Calculated properties

Q: What does PBEsol give for the (10-11) surface of BaGe3 (P63/mmc) (7.7 Å film) (remark: doubtful)?
A: The N(E) within ~0.2 eV of EF is 0.320 states/eV per atom.

Q: What does PBEsol give for a neutral Bi vacancy in NaBiTi2O6 (R3) (40-atom cell, from the pure elements)?
A: The E_form is 5.5 eV.

Q: What does r2SCAN give for neutral Fe(Li) in LiFeP (P4/nmm, #129) (24-atom cell)?
A: The N(E) within ~0.4 eV of EF is 0.475 states/eV per atom, the spin polarisation near the Fermi level is -42.80 %, the total spin magnetic moment of the cell is 5.672 μ_B and the largest atomic spin magnetic moment is 3.058 μ_B.

Q: What does PBEsol give for the (0001) face of beta-silicon nitride (4.4 Å film)?
A: The E_vac − E_VBM is 5.9 eV.

Q: What does MACE-MPA-0 (machine-learned potential) give for the (010) face of Na2Au2TeSe (Amm2, #38) (4.7 Å film) (remark: doubtful)?
A: The E_surf is 0.2 J/m².

Q: What does PBE give for the (010) surface of Sc3InN4 (C2/m) (6.5 Å film)?
A: The E_surf is 2.1 J/m².

Task: estimate the SCAN result for InLiO (P4/mmm) (under -1.5% of biaxial strain in the (001) plane (on the ordered crystal's own axes)).
Answer: N(E) within ~0.4 eV of EF 0.152 states/eV per atom

Q: What does PBE give for the (110) face of MgHf2N3I (P4/mmm, #123) (4.5 Å film)?
A: The E_vac − E_CBM is 3.5 eV.